Computed values

According to DFT (r2SCAN), AlLi₃(111) in Pm-3m has a vacuum work function of 3.15 eV.
According to r2SCAN+rVV10, SnGa₂Se₃ in P3m1 has a formation energy per atom of -0.57 eV/atom.
According to r2SCAN, with independent particles, Os₂FeHf₅O in P4/mmm has an optical constant k of the film at 365 nm of 2.82 and a n_film(365 nm) of 3.17.
At the DFT (r2SCAN) level, B20 CoSi in P213 shows a formation energy per atom of -0.48 eV/atom. As measured, it has a formation enthalpy of -24 kcal/mol, or -0.52 eV/atom (FeSi type).
At the r2SCAN+rVV10 level, Sn₂Sr₃O₅S₂ in I4/mmm shows a modulus of rigidity of 63 GPa and an E-modulus of 156 GPa.
At the r2SCAN+rVV10 level, Al₃NiDy₃Si₂ in P-62m shows a density ρ of 6.82 g cm⁻³ and a DOS(EF) of 0.404 per eV per atom.
At the r2SCAN, from the Fermi surface level, W₂Hf₂BaK₃O₁₂ in P-4m2 shows a ⟨ħω_p⟩ of 2.67 eV.
According to HSEsol, SnTe in P63mc has a total magnetic moment per atom of 0.00 μB/atom.
At the DFT (r2SCAN) level, LuNa₇SeS in P3m1 shows a density ρ of 2.23 g cm⁻³, an E_compound − E_competing phases of 49 meV atom⁻¹, a cohesion energy of 2.49 eV/atom and a DOS(EF) of 0.32 per eV per atom.
At the r2SCAN+U level, Mo₂Ga₂BiLuO₁₂ in Pc shows a formation energy per atom of -2.22 eV/atom.
At the DFT (r2SCAN) level, Al₆GaK in R-3m shows a density ρ of 2.40 g cm⁻³, an E_compound − E_competing phases of 81 meV atom⁻¹, a cohesion energy of 3.13 eV/atom and a DOS(EF) of 0.11 per eV per atom.
According to DFT (r2SCAN), La₃BaSbSi₃O₁₃ in P2₁ has a total magnetic moment per atom of 0.00 μB/atom.
According to hybrid DFT (HSE06), Lu₂LiKO₄ in P-3m1 has a volume per atom of 14.8 Å³/atom.
At the DFT (r2SCAN) level, IrRh₃Sc₄ in I4/mmm shows a volume per atom of 16.6 Å³/atom.
According to DFT (r2SCAN), Al₂ZnMo in I4/mmm has a modulus of rigidity of 114 GPa and an E-modulus of 274 GPa.
At the strained cells' stresses (r2SCAN+rVV10) level, HgBaGeSe₄ in Ama2 shows a longitudinal modulus CL as entered in AMSET of 53 GPa.